* Sr$_2$TiNbO$_6$ in I4/m, +2% uniaxial strain along [100], other dimensions held: MACE-MPA-0 (machine-learned potential) energy relative to the unstrained cell 4.201 meV/atom, uniaxial stress, positive in tension 5.078 GPa
* BiOI, isolated sheet, +1% uniaxial strain along a shortest lattice vector: PET-OMat-S+D3(BJ) (machine-learned potential) energy relative to the unstrained cell 0.592 meV/atom, uniaxial stress, positive in tension 0.711 N/m